| crystal | space group | theory | remark | result |
|---|---|---|---|---|
| SiGeC3 | Cm | GFN1-xTB (tight binding) | - | hole eff. mass (directional harmonic avg.) 0.459 m₀; ω_max(Γ) of the simulation cell 876.9 cm^-1 |
| Rb2Na2Mg3ZnAs4 | Fmm2 | mBJ | doubtful | hole eff. mass (directional harmonic avg.) 0.699 m₀ |